DFT results

Compound  Space group  Case  Method  Remark  IP [eV]
BaTiO₃(001) surface  C2/m, No. 12  film thickness 18.1 Å  hybrid DFT (HSE06)  -  7.04
FrRbCu₂Te₂(010) surface  Cm, No. 8  film thickness 4.3 Å  r2SCAN+rVV10  -  4.19
Re₂STe₃  P-1, No. 2  atomically thin sheet, 1-layer slab  r2SCAN+D3(BJ)-ATM  -  5.00
SnI2O6F2  -  P substituting for O (site 1 of 3) in a sheet, 1 in 18  DFT (PBEsol)  doubtful  6.12
ScBiSb2Se6  -  neutral Se vacancy (site 6 of 6) in a sheet, 20-atom cell  DFT (LDA)  doubtful  4.91
Ba₃Zn₂P₄(010) surface  C2/m, No. 12  film thickness 4.3 Å  DFT (PBEsol)  -  2.50
TlSe-type TlS(101) surface  -  film thickness 5.1 Å  DFT (PBEsol)  -  4.87
Y₃Sc₂InN₆(010) surface  Cmmm, No. 65  film thickness 21.3 Å  GAM  -  3.39
KHfO₃(110) surface  C2/c, No. 15  film thickness 7.7 Å  DFT (LDA)  -  4.41
Mg₅ZnO₆(110) surface  P-4m2, No. 115  film thickness 11.9 Å  DFT (PBEsol)  -  5.06
At  Cmce, No. 64  atomically thin sheet, 3L  rVV10  -  5.64
GaNbO₄(010) surface  Pnc2, No. 30  film thickness 9.3 Å  DFT (LDA)  -  8.97
MgPbSnSe₃(11-20) surface  P3m1, No. 156  film thickness 4.1 Å  DFT (r2SCAN)  -  5.25
PdN₂O₆  -  atomically thin sheet  vdW-DF3-opt2  doubtful: it relaxed to a cell whose proportions differ from the given one's by over 8%  7.20
InGa₂Al₂N₅(110) surface  I4mm, No. 107  film thickness 4.3 Å  HSE12  -  4.98
Sb₂Te₅  -  neutral tellurium monovacancy (V_Te) (3-fold site) in a sheet, 35-site supercell  DFT (PBEsol)  -  4.76